Computed values

MgPt2Zn3 [Cmmm] was studied in DFT (PBEsol), where its N(E) within ~0.4 eV of E_F equals 0.324 states/eV per atom. Cd6SSeTe4 [P3m1] was studied in rVV10, where its N(E) within ~0.4 eV of E_F equals 0.389 states/eV per atom. ordered Cu5Sn0.5Ge0.5 [#12] (at 6 GPa) was studied in r2SCAN+D3(BJ)-ATM, where its N(E) within ~0.4 eV of E_F equals 0.267 states/eV per atom. ordered ScNbSn0.25Ge0.75 [#107] was studied in rev-vdW-DF2, where its N(E) within ~0.4 eV of E_F equals 0.789 states/eV per atom. Within optPBE-vdW, TiCoNiZn [#22] (remark: doubtful: the average over energy may be far from the value at the Fermi level itself, and can even change the other way) is found to have a N(E) within ~0.4 eV of E_F of 0.610 states/eV per atom. SnHfNb2S8 [#10] was studied in BEEF-vdW, where its N(E) within ~0.4 eV of E_F equals 0.462 states/eV per atom. VZr2S6 [#162] was studied in DFT-LDA, where its N(E) within ~0.4 eV of E_F equals 0.480 states/eV per atom, its spin polarization around the Fermi energy equals 67.57 % and its largest atomic spin magnetic moment equals 0.942 μB. Within DFT (PBEsol), ScAlB4 [#47] is found to have a N(E) within ~0.4 eV of E_F of 0.212 states/eV per atom, a modulus of rigidity (Hill average) of 151.7 GPa, an E_VRH of 363.9 GPa, a highest Γ-point phonon frequency of the simulation cell of 958.8 1/cm, an excess enthalpy over a mechanical mixture of P6/mmm ScB2 and P6/mmm AlB2 of -14.09 meV per atom and a Hill-averaged Poisson ratio of 0.200. Within WC, Mg5HgO6 [#123] is found to have a N(E) within ~0.4 eV of E_F of 0.033 states/eV per atom. Mg2PdZn [Immm] was studied in HISS, where its N(E) within ~0.4 eV of E_F equals 0.246 states/eV per atom. Pd2InAl2 [#12] was studied in r2SCAN+rVV10, where its N(E) within ~0.4 eV of E_F equals 0.252 states/eV per atom. Within vdW-DF3-opt2, ZrTiNi6 [Cmmm] is found to have a N(E) within ~0.4 eV of E_F of 0.931 states/eV per atom.